Relaxed structures from a DFT study of interstitial O in Y2O3 (Ia-3)

They can include metastable forms and reference structures, such as a clean host or a free molecule. Learned potentials proposed many of the starting structures, and made any amorphous part.

A periodic cell (O97Y64, charge -1, net moment 1 μB), relaxed in HSE06:
161
Lattice="0 -10.6089 -10.6089 -10.6089 10.6089 0 10.6089 0 -10.6089" pbc="T T T"
O 6.797 -6.678 -20.171
O 9.567 -9.107 -19.842
O 1.385 -1.034 -19.818
Y 7.61 -5.307 -18.559
Y -2.308 0 -18.568
Y 2.864 -0.21 -18.355
Y 5.329 -2.655 -18.187
Y 0.011 2.663 -18.223
O 9.231 -6.339 -17.399
O 3.917 -4.268 -17.422
O 1.377 1.114 -17.379
O 6.355 -6.795 -17.297
O 0.986 -3.94 -17.313
O -1.124 -1.51 -17.309
O 6.807 -3.927 -16.953
O -1.479 1.375 -16.973
O 3.953 -1.438 -16.846
Y 2.576 -2.972 -15.986
Y 0.061 -0.076 -15.977
Y 7.969 -7.616 -15.919
Y 5.296 -5.296 -15.911
Y -2.664 -2.322 -15.928
Y 2.661 2.306 -15.906
O 3.818 -6.684 -14.896
O -1.507 -3.941 -14.873
O 9.133 -3.923 -14.862
O -3.811 1.381 -14.888
O 1.504 -1.394 -14.79
O -4.265 -1.49 -14.551
O 1.356 -4.256 -14.457
O 4.264 -3.805 -14.545
O 6.392 -1.492 -14.51
O -1.37 -1.07 -14.452
O 1.058 1.477 -14.531
O -1.037 3.816 -14.534
O 3.935 -9.559 -14.422
O 6.692 -6.352 -14.423
O 3.939 1.051 -14.397
Y 5.306 -7.953 -13.595
Y -0.004 -2.656 -13.61
Y -2.318 -5.313 -13.277
Y 3.006 -5.259 -13.309
Y -2.966 0.002 -13.308
Y 2.306 0.003 -13.254
Y -2.299 5.307 -13.258
Y 7.622 -0.001 -13.245
Y -0.018 -7.953 -12.931
Y -5.295 -2.681 -12.947
Y 5.307 -2.645 -12.921
Y 0.005 2.644 -12.921
O 4.259 -6.703 -12.061
O 1.342 -6.292 -12.143
O -3.93 -4.281 -12.101
O 6.699 -4.243 -12.107
O -6.643 -1.075 -12.1
O 3.929 -1.034 -12.091
O -1.369 1.04 -12.107
O 1.382 4.258 -12.101
O -1.064 -3.812 -11.999
O 1.03 -1.494 -11.969
O -4.216 1.452 -12.013
O 6.351 1.495 -11.98
O 4.262 3.814 -11.986
O -1.028 6.799 -11.988
O 1.476 -9.183 -11.686
O -1.505 -6.678 -11.66
O 3.809 -3.897 -11.665
O -3.751 -1.421 -11.711
O -1.493 3.921 -11.651
O 6.799 -1.372 -11.638
O 1.484 1.381 -11.641
Y 2.585 -7.485 -10.678
Y 0.019 -10.585 -10.611
Y -0.026 -5.279 -10.618
Y 5.302 -5.294 -10.629
Y -2.641 -3.022 -10.613
Y -7.946 -2.29 -10.61
Y 2.65 -2.295 -10.613
Y -5.172 -0.132 -10.629
Y -0.006 0.001 -10.611
Y 5.308 0 -10.608
Y -2.664 2.301 -10.609
Y 7.96 2.309 -10.605
Y 2.65 2.999 -10.61
Y -0.001 5.315 -10.595
Y 5.298 5.305 -10.603
Y -2.629 7.618 -10.595
O -6.41 1.678 -10.261
O 1.475 -3.9 -9.574
O -1.504 -1.383 -9.563
O 3.814 1.38 -9.566
O -3.837 3.911 -9.579
O 1.512 6.685 -9.569
O -1.471 9.245 -9.57
O 0.988 -6.725 -9.234
O -4.262 -3.805 -9.233
O 4.256 -1.487 -9.227
O -6.352 -1.443 -9.186
O -1.055 1.489 -9.23
O -7.354 1.555 -9.168
O 1.042 3.804 -9.231
O -4.255 6.802 -9.236
O -1.388 -4.251 -9.116
O 1.374 -1.033 -9.113
O -3.932 1.011 -9.094
O 6.683 1.053 -9.118
O 3.925 4.249 -9.124
O -6.703 4.331 -9.144
O -1.378 6.343 -9.118
Y -0.001 -2.641 -8.305
Y -5.38 2.631 -8.327
Y 5.306 2.653 -8.305
Y 0.066 8.003 -8.257
Y 2.288 -5.286 -7.967
Y 3.001 0.001 -7.959
Y -3.009 5.293 -7.98
Y 2.294 5.288 -7.956
Y -2.295 0 -7.942
Y -0.004 2.642 -7.609
Y -5.309 7.953 -7.617
O -3.881 -1.052 -6.777
O 1.382 1.033 -6.796
O -1.405 4.233 -6.808
O -6.697 6.359 -6.797
O -3.948 9.565 -6.809
O 1.037 -3.798 -6.683
O -1.025 -1.489 -6.675
O 4.261 1.49 -6.691
O -4.3 3.793 -6.718
O -6.333 1.442 -6.636
O 3.809 -1.378 -6.351
O -3.829 6.667 -6.362
O -1.484 1.374 -6.34
O -9.105 3.947 -6.346
O 1.478 3.887 -6.348
Y -2.632 -2.304 -5.291
Y -5.267 0.007 -5.284
Y 0.014 0.001 -5.295
Y 5.306 0.001 -5.313
Y 2.657 2.3 -5.308
Y -2.674 2.993 -5.325
Y -10.602 5.306 -5.302
Y -5.32 5.29 -5.33
Y -0.018 5.276 -5.309
Y -7.956 7.614 -5.307
O 1.511 -1.37 -4.252
O -6.796 3.926 -4.252
O -3.789 1.388 -4.232
O 1.053 1.493 -3.927
O -1.079 3.79 -3.934
O -6.347 6.786 -3.937
O -1.36 -1.042 -3.803
O -3.937 4.265 -3.838
O -9.22 6.354 -3.814
Y 0.019 -2.646 -2.994
Y -5.301 2.653 -2.993
Y -7.609 5.301 -2.65
Y 2.328 0.021 -2.636
O -1.382 1.059 -1.493
O -9.539 9.137 -1.398
O -6.786 6.681 -1.053

A periodic cell (O97Y64), relaxed in HSE06:
161
Lattice="0 -10.6089 -10.6089 -10.6089 10.6089 0 10.6089 0 -10.6089" pbc="T T T"
O 6.8 -6.697 -20.17
O 9.577 -9.12 -19.838
O 1.4 -1.045 -19.728
Y -2.296 0.002 -18.57
Y 7.603 -5.323 -18.546
Y 5.312 -2.653 -18.217
Y 0.013 2.654 -18.217
O 9.241 -6.345 -17.399
O 3.923 -4.255 -17.405
O 1.405 1.061 -17.42
O 6.345 -6.788 -17.297
O 1.044 -3.813 -17.295
O -1.041 -1.49 -17.32
O 3.815 -1.378 -16.956
O -1.477 1.389 -16.966
O 6.796 -3.923 -16.946
Y 7.966 -7.585 -15.93
Y -0.003 -5.294 -15.911
Y 5.299 -5.294 -15.914
Y 2.644 -2.997 -15.908
Y -2.653 -2.279 -15.917
Y 0.029 0 -15.945
Y 2.667 2.31 -15.911
O 3.806 -6.675 -14.873
O -1.504 -3.909 -14.861
O 9.133 -3.921 -14.869
O 1.491 -1.381 -14.866
O -3.841 1.429 -14.941
O 4.255 -3.809 -14.532
O 6.354 -1.491 -14.529
O -4.283 -1.44 -14.534
O -1.359 -0.98 -14.521
O 1.058 1.499 -14.542
O -1.041 3.822 -14.532
O 3.922 -9.551 -14.43
O 6.687 -6.332 -14.428
O 1.368 -4.246 -14.417
O 3.931 1.046 -14.42
Y 5.295 -7.935 -13.629
Y -0.042 -2.637 -13.599
Y -2.943 0.114 -13.374
Y 2.993 -5.293 -13.263
Y 2.3 0.002 -13.262
Y 7.614 -0.003 -13.258
Y -2.299 5.313 -13.262
Y -2.281 -5.316 -13.245
Y 0.01 -7.971 -12.912
Y -5.28 -2.688 -12.939
Y 5.303 -2.65 -12.912
Y 0.018 2.669 -12.918
O -2.647 -1.716 -12.211
O 1.402 -6.373 -12.099
O -3.916 -4.301 -12.074
O 6.69 -4.254 -12.1
O -6.644 -1.051 -12.107
O 3.921 -1.045 -12.101
O -1.378 1.106 -12.125
O 1.392 4.267 -12.095
O 4.274 -6.788 -11.993
O -0.951 -3.925 -11.981
O 1.034 -1.491 -11.997
O -4.254 1.489 -12.014
O 6.356 1.486 -11.99
O 4.258 3.804 -11.985
O -1.037 6.805 -11.991
O 1.515 -9.237 -11.654
O 3.815 -3.923 -11.654
O 6.793 -1.381 -11.652
O -1.484 3.944 -11.651
O -1.473 -6.717 -11.643
O 1.476 1.371 -11.649
O -3.877 -1.411 -11.501
Y 2.667 -7.604 -10.614
Y 0.04 -5.345 -10.6
Y 5.312 -5.296 -10.611
Y -7.934 -2.305 -10.612
Y 2.645 -2.303 -10.614
Y -10.592 -0.002 -10.609
Y -0.05 -0.034 -10.64
Y 5.304 -0.003 -10.611
Y -5.357 0.078 -10.59
Y -2.646 2.319 -10.617
Y 7.964 2.293 -10.607
Y 2.646 2.99 -10.606
Y 0.007 5.312 -10.611
Y 5.306 5.292 -10.599
Y -2.646 7.614 -10.612
Y -2.566 -3.122 -10.543
O 1.512 -3.932 -9.55
O -6.788 1.394 -9.56
O 3.816 1.376 -9.571
O -3.804 3.934 -9.561
O 1.508 6.686 -9.569
O -1.477 9.232 -9.576
O -1.49 -1.421 -9.51
O 1.086 -6.818 -9.216
O -4.26 -3.849 -9.198
O -6.328 -1.468 -9.234
O 4.253 -1.492 -9.233
O -1.056 1.475 -9.241
O 1.038 3.815 -9.229
O -4.253 6.802 -9.229
O -1.338 -4.311 -9.085
O 1.368 -1.042 -9.135
O 6.686 1.037 -9.119
O -3.931 1.057 -9.127
O 3.918 4.248 -9.113
O -6.666 4.264 -9.117
O -1.372 6.354 -9.121
Y 0.022 -2.655 -8.286
Y 5.302 2.645 -8.308
Y -5.288 2.672 -8.29
Y 0.009 7.959 -8.313
Y -2.306 -0.012 -7.957
Y 2.987 0.001 -7.97
Y -2.99 5.317 -7.955
Y 2.303 5.302 -7.954
Y 2.324 -5.307 -7.947
Y -7.598 0 -7.945
Y -0.007 2.649 -7.616
Y -5.303 7.961 -7.612
O -3.921 -1.047 -6.789
O 1.373 1.046 -6.799
O -1.38 4.262 -6.793
O -6.671 6.348 -6.786
O -3.926 9.571 -6.801
O 1.064 -3.815 -6.672
O -1.035 -1.494 -6.67
O -6.332 1.493 -6.683
O 4.239 1.497 -6.698
O -4.249 3.823 -6.681
O 3.806 -1.379 -6.361
O -1.491 1.378 -6.352
O -9.109 3.929 -6.341
O 1.48 3.927 -6.349
O -3.809 6.695 -6.349
Y -2.645 -2.305 -5.298
Y -5.298 -0.001 -5.298
Y 0.001 -0.001 -5.303
Y 5.287 0.011 -5.322
Y 2.642 2.309 -5.311
Y -2.643 3 -5.3
Y -10.595 5.307 -5.299
Y -5.285 5.305 -5.302
Y -7.946 7.609 -5.302
O 1.5 -1.381 -4.261
O -3.806 1.378 -4.258
O -6.781 3.928 -4.258
O 1.05 1.481 -3.923
O -1.032 3.812 -3.922
O -6.329 6.794 -3.919
O -1.373 -1.046 -3.808
O -3.912 4.256 -3.813
O -9.213 6.349 -3.809
Y 0.012 -2.65 -2.999
Y -5.295 2.651 -2.997
Y 2.321 -0.005 -2.659
Y -7.598 5.298 -2.647
O -1.367 1.029 -1.489
O -9.538 9.115 -1.38
O -6.775 6.686 -1.053

A periodic cell (O97Y64, charge -1, net moment 1 μB), relaxed in HSE06:
161
Lattice="0 -10.6089 -10.6089 -10.6089 10.6089 0 10.6089 0 -10.6089" pbc="T T T"
O 6.799 -6.694 -20.176
O 9.571 -9.121 -19.846
O 1.391 -1.043 -19.731
Y 7.61 -5.295 -18.577
Y -2.3 0.003 -18.581
Y 5.313 -2.658 -18.222
Y 0.004 2.658 -18.222
O 9.235 -6.337 -17.407
O 3.92 -4.259 -17.402
O -1.04 -1.486 -17.356
O 1.402 1.07 -17.434
O 6.346 -6.791 -17.299
O 1.038 -3.815 -17.299
O 6.797 -3.924 -16.952
O 3.805 -1.38 -16.951
O -1.485 1.394 -16.988
Y 0.021 0.003 -15.96
Y 7.958 -7.608 -15.917
Y -0.002 -5.293 -15.906
Y 5.3 -5.303 -15.914
Y 2.627 -2.997 -15.896
Y -2.65 -2.286 -15.948
Y -5.294 0.006 -15.909
Y 5.296 -0.008 -15.904
Y 2.658 2.31 -15.916
O 3.812 -6.685 -14.872
O -1.521 -3.916 -14.871
O 9.127 -3.916 -14.865
O 1.466 -1.377 -14.87
O -3.816 1.392 -14.894
O -1.392 -0.975 -14.616
O 1.05 1.504 -14.555
O 4.251 -3.812 -14.532
O -4.249 -1.494 -14.528
O 6.345 -1.492 -14.521
O -1.047 3.835 -14.54
O 3.929 -9.566 -14.427
O 6.687 -6.341 -14.426
O 1.359 -4.253 -14.419
O 3.922 1.047 -14.42
Y 5.322 -7.967 -13.614
Y -0.114 -2.6 -13.572
Y -2.282 -5.338 -13.253
Y 2.984 -5.301 -13.266
Y 2.288 0.003 -13.259
Y 7.603 -0.006 -13.256
Y -2.305 5.317 -13.263
Y -2.913 -0.033 -13.247
Y 0.009 -7.974 -12.91
Y -5.287 -2.658 -12.912
Y 5.29 -2.651 -12.908
Y 0.014 2.682 -12.925
O 1.399 -6.386 -12.098
O -3.894 -4.261 -12.105
O 6.682 -4.252 -12.103
O -6.673 -1.046 -12.098
O 3.924 -1.039 -12.101
O -1.404 1.226 -12.145
O 1.395 4.28 -12.088
O 4.273 -6.791 -11.993
O -0.952 -4.008 -12.015
O 1.084 -1.511 -12.013
O -1.626 -1.445 -12.016
O -4.261 1.487 -11.988
O 6.346 1.484 -11.992
O 4.261 3.807 -11.988
O -1.041 6.817 -11.99
O 1.504 -9.241 -11.652
O 3.808 -3.926 -11.655
O 1.455 1.365 -11.665
O -1.481 -6.745 -11.647
O -3.873 -1.379 -11.591
O 6.784 -1.381 -11.647
O -1.492 3.987 -11.641
Y -2.542 -3.001 -10.658
Y -0.177 -0.109 -10.713
Y 2.67 -7.614 -10.612
Y 0.021 -5.352 -10.595
Y -5.285 -5.298 -10.603
Y 5.3 -5.297 -10.614
Y -7.938 -2.302 -10.607
Y 2.629 -2.303 -10.608
Y -10.598 -0.004 -10.613
Y -5.307 0.029 -10.598
Y 5.292 -0.004 -10.61
Y -2.651 2.339 -10.618
Y 7.956 2.287 -10.611
Y 2.634 2.981 -10.614
Y 0.005 5.318 -10.613
Y -2.654 7.613 -10.614
O -6.792 1.388 -9.555
O 3.808 1.376 -9.566
O -3.82 3.944 -9.56
O 1.507 6.687 -9.566
O -1.484 9.232 -9.589
O 1.501 -3.939 -9.548
O -1.528 -1.421 -9.372
O 1.082 -6.826 -9.216
O -4.257 -3.823 -9.226
O -6.346 -1.482 -9.222
O 4.246 -1.489 -9.23
O -1.074 1.47 -9.246
O 1.039 3.817 -9.231
O -4.263 6.806 -9.234
O -1.356 -4.284 -9.125
O 1.346 -1.055 -9.144
O 6.678 1.039 -9.122
O -3.932 1.063 -9.108
O -6.676 4.267 -9.119
O 3.922 4.255 -9.122
O -1.38 6.356 -9.122
Y 0 -2.65 -8.271
Y -5.299 2.662 -8.298
Y 5.3 2.65 -8.307
Y 0.007 7.958 -8.322
Y 2.313 -5.306 -7.95
Y -7.598 0.001 -7.955
Y 2.971 -0.006 -7.973
Y -2.999 5.313 -7.959
Y 2.305 5.301 -7.956
Y -2.318 0.005 -7.926
Y -0.008 2.639 -7.627
Y -5.314 7.961 -7.613
O -3.933 -1.047 -6.772
O 1.373 1.043 -6.793
O -1.383 4.258 -6.801
O -6.68 6.347 -6.787
O -3.93 9.569 -6.81
O 1.061 -3.817 -6.666
O -6.336 1.49 -6.68
O 4.252 1.487 -6.692
O -4.256 3.82 -6.682
O -1.03 -1.496 -6.619
O 3.806 -1.38 -6.354
O 1.484 3.922 -6.351
O -3.823 6.686 -6.366
O -1.479 1.388 -6.333
O -9.117 3.93 -6.341
Y 0.003 -5.301 -5.303
Y -2.651 -2.304 -5.29
Y 0.001 0.001 -5.291
Y 2.653 2.303 -5.309
Y -2.649 3 -5.305
Y -5.292 5.309 -5.3
Y -7.949 7.608 -5.297
O 1.499 -1.381 -4.254
O -3.812 1.374 -4.262
O -6.789 3.929 -4.261
O 1.059 1.486 -3.918
O -1.035 3.802 -3.928
O -6.338 6.795 -3.918
O -1.379 -1.042 -3.792
O -3.924 4.246 -3.817
O -9.22 6.348 -3.804
Y 0.008 -2.649 -2.998
Y -5.306 2.649 -3.001
Y 2.319 -0.004 -2.652
Y -7.595 5.305 -2.644
O -1.375 1.021 -1.492
O -9.547 9.113 -1.379
O -6.776 6.686 -1.043
